With r²SCAN+rVV10, we obtain for the reaction [C6H15O3Si]* + Hf(OtBu)4 → OtBu* + [C6H15O3Si]Hf(OtBu)3* (Hf(OtBu)4 = tetrakis(tert-butoxo)hafnium) at a full inhibitor layer of trimethoxy(propyl)silane (bound by Si(nPr)(OMe)3 → SiC6H15O3* + ½ H2; 1.9 per nm²), less one molecule per cell, on bare (0001) face of ruthenium (1.57 nm² cell) (remark: an unconfirmed saddle) a q_Bader of the reacting Ru atom at the transition state of 0.02 e and a q_Bader of the reacting Hf atom at the transition state of 2.67 e.